formula; symmetry; case; theory; remark; result
Al5Mo; No. 167; aluminum interstitial; DFT-PBEsol; "the same calculation in r2SCAN missed its lab check on diffusion in compounds; a lower path may exist"; "migration energy Em (∥ c) 0.39 eV; Ea of diffusion along [001], formation energy included, stoichiometric material at 300 °C 4.88 eV"
tantalum mononitride (TaN); No. 187; WC prototype, [2-1-10] compression, all other stresses zero; DFT-r2SCAN; "not checked against measurements; approximate; only a few wavevectors were tested"; "ideal strength (true stress, limited by elastic instability) 259.3 GPa; engineering compression strain at which the crystal first becomes unstable 20.9 %"